Computed values

## Si(110):H (1 H per top Si), etch step (*Si)(*SiH)2SiF + H2O(g) → (*Si)(*SiH)SiF(OH) + *SiH2 (H2O breaking the Si-Si chain bond), simulation cell of 1.25 nm²
transition-state theory on r2SCAN+rVV10 results
remark: this method missed its lab check on barriers
log10 of the reaction rate per free site in s⁻¹ from the gas phase at 1 Torr and 25 °C: -23.0
log10 of the reaction rate per free site in s⁻¹ from the gas phase at 1 Torr and 250 °C: -12.1
log10 of the reaction rate per free site in s⁻¹ from the gas phase at 1 Torr and 600 °C: -6.2
log10 of the rate constant in s⁻¹ for reaction from the adsorbed state at 25 °C: -17.5
log10 of the rate constant in s⁻¹ for reaction from the adsorbed state at 250 °C: -5.5